Q: What does HSE06 on r2SCAN geometries give for a Zn atom (neighbours O at 1.98, 2.00 and 2.00 Å; H at 1.66 Å; nearest metal Zn at 2.66 Å; 1.66 Å from the defect) at an O vacancy holding two H (charge +2; as one H on metal and a hydroxyl; the missing O was bonded to 1 Ga and 3 Zn; nearest metals Zn at 1.8 Å, Zn at 1.9 Å, Zn at 2.7 Å, Ga at 3.1 Å and In at 3.4 Å) in amorphous InGaZnO4 (remark: such values missed their lab check; a learned potential made the glass)?
A: The C_Q(⁶⁷Zn) is -13.6 MHz and the electric field gradient asymmetry parameter is 0.45.

Task: estimate the r2SCAN result for a Zn atom (bonded to 4 O; 3.69 Å from the defect) at an O vacancy holding two H (charge +2; as one H on metal and a hydroxyl; the missing O was bonded to 2 Ga and 1 Zn; nearest metals Ga at 1.8 Å, Ga at 1.9 Å, Zn at 2.3 Å, Zn at 2.7 Å and Zn at 3.6 Å) in amorphous gallium-zinc oxide (1:2 Ga:Zn) (remark: such values missed their lab check; a learned potential made the glass).
Answer: C_Q(⁶⁷Zn) 10.3 MHz and electric field gradient asymmetry parameter 0.47

Task: estimate the LAK on r2SCAN geometries result for a Zn atom (bonded to 4 O; 3.32 Å from the defect) at an O vacancy holding one H (charge -1; as H on metal; the missing O was bonded to 3 Ga; nearest metals Ga at 1.8 Å, Ga at 2.4 Å, Ga at 2.5 Å, Ga at 2.6 Å and Zn at 3.0 Å) in amorphous gallium-zinc oxide (2:1 Ga:Zn) (remark: such values missed their lab check; a learned potential made the glass; metals trap two of the electrons, and in HSE06 such forms are almost never as stable as charge +1).
Answer: C_Q(⁶⁷Zn) 27.5 MHz

Q: What does r2SCAN give for a Zn atom (bonded to 3 O; to 4 O without the defect; 1.67 Å from the defect) at an O vacancy (charge 0; the missing O was bonded to 2 In and 2 Zn; nearest metals Zn at 1.7 Å, In at 1.8 Å, In at 2.1 Å, Zn at 2.9 Å and Zn at 3.5 Å) in amorphous indium-zinc oxide (1:2 In:Zn) (remark: such values missed their lab check; a learned potential made the glass; it may ionize in a larger cell)?
A: The C_Q(⁶⁷Zn) is 14.5 MHz and the electric field gradient asymmetry parameter is 0.83.

Task: estimate the LAK on r2SCAN geometries result for a Zn atom (bonded to 5 O at 1.92 to 2.33 Å) in a-In–Ga–Zn–O with cation ratio In:Ga:Zn = 1:1:2 (sample 3, generated by quenching, no defect introduced) (remark: such values missed their lab check; a learned potential made the glass).
Answer: C_Q(⁶⁷Zn) -37.0 MHz

Task: estimate the LAK on r2SCAN geometries result for a Zn atom (bonded to 5 O; 3.27 Å from the defect) at an O vacancy (charge 0; the missing O was bonded to 2 In and 2 Zn; nearest metals In at 1.7 Å, Zn at 2.3 Å, In at 2.5 Å, Zn at 2.6 Å and Zn at 3.1 Å) in amorphous In-Zn oxide (In:Zn = 1:3) (remark: such values missed their lab check; a learned potential made the glass; it may ionize in a larger cell; includes a lasting rearrangement of the glass).
Answer: C_Q(⁶⁷Zn) 24.3 MHz

Task: estimate the LAK on r2SCAN geometries result for a Zn atom (bonded to 4 O; 3.70 Å from the defect) at an O vacancy holding two H (charge +2; as one H on metal and a hydroxyl; the missing O was bonded to 2 Ga and 1 Zn; nearest metals Ga at 1.4 Å, Zn at 1.9 Å, Ga at 2.3 Å, Zn at 3.6 Å and Zn at 3.6 Å) in amorphous gallium-zinc oxide (1:5 Ga:Zn) (remark: such values missed their lab check; a learned potential made the glass; includes a lasting rearrangement of the glass).
Answer: C_Q(⁶⁷Zn) 28.5 MHz

Q: What does LAK on r2SCAN geometries give for a Zn atom (bonded to 5 O; 3.40 Å from the defect) at interstitial H (charge -1; as H on metal; nearest metals Zn at 1.6 Å, Zn at 1.7 Å, Ga at 2.3 Å, Zn at 2.9 Å and Zn at 3.0 Å) in a-In–Ga–Zn–O with cation ratio In:Ga:Zn = 1:3:6 (remark: such values missed their lab check; a learned potential made the glass; usually not the lowest form at this charge)?
A: The C_Q(⁶⁷Zn) is 8.3 MHz.

Q: What does r2SCAN give for a Zn atom (bonded to 4 O; 3.98 Å from the defect) at interstitial H (charge +1; as a hydroxyl; nearest metals In at 2.7 Å, Ga at 2.9 Å, In at 2.9 Å, Ga at 3.2 Å and Ga at 3.3 Å) in amorphous In-Ga-Zn oxide (In:Ga:Zn = 1:2:1) (remark: such values missed their lab check; a learned potential made the glass; includes a lasting rearrangement of the glass; the sign means little, as η is near 1)?
A: The C_Q(⁶⁷Zn) is 13.1 MHz and the electric field gradient asymmetry parameter is 0.91.

Q: What does HSE06 on r2SCAN geometries give for a Zn atom (neighbours O at 2.07, 2.10, 2.13 and 2.27 Å; H at 1.67 Å; nearest metal In at 2.80 Å; 1.67 Å from the defect) at an O vacancy holding one H (charge -1; as H on metal; the missing O was bonded to 1 In and 3 Zn; nearest metals Ga at 1.5 Å, In at 1.8 Å, Zn at 2.5 Å, Zn at 2.6 Å and Zn at 3.3 Å) in a-In–Ga–Zn–O with cation ratio In:Ga:Zn = 1:1:4 (remark: such values missed their lab check; a learned potential made the glass; metals trap two of the electrons, and in HSE06 such forms are almost never as stable as charge +1)?
A: The C_Q(⁶⁷Zn) is -17.7 MHz and the electric field gradient asymmetry parameter is 0.74.

Task: estimate the LAK on r2SCAN geometries result for a Zn atom (bonded to 3 O and 1 H; to 4 O without the defect; 1.94 Å from the defect) at an O vacancy holding two H (charge 0; as two H on metals; the missing O was bonded to 3 In and 1 Zn; nearest metals In at 2.0 Å, In at 2.2 Å, In at 2.3 Å, Zn at 3.1 Å and Ga at 3.6 Å) in amorphous In-Ga-Zn oxide (In:Ga:Zn = 2:1:1) (remark: such values missed their lab check; a learned potential made the glass; the sign means little, as η is near 1).
Answer: C_Q(⁶⁷Zn) -42.5 MHz